DFT results

* Cl on S's site beside Cl on S's site across the layer in free-standing monolayer 2H-MoS2: r²SCAN+rVV10 (remark: not checked against measurements) binding energy of the complex for neutral defects (isolated defects minus complex) 0.24 eV
* H-adatom-decorated Ta_Mo in isolated 1L 2H-MoSe2: HSE (remark: the same atoms are lower as another defect; not checked against measurements) binding energy of the complex for neutral defects (isolated defects minus complex) 1.31 eV
* substitutional Ru on the W site next to Se vacancy in freestanding 2H-WSe2 monolayer: HSE (remark: not checked against measurements) binding energy of the complex for neutral defects (isolated defects minus complex) 1.27 eV
* substitutional Mn on the Mo site next to Te vacancy in freestanding 2H-MoTe2 monolayer: HSE (remark: not checked against measurements) binding energy of the complex for neutral defects (isolated defects minus complex) 1.13 eV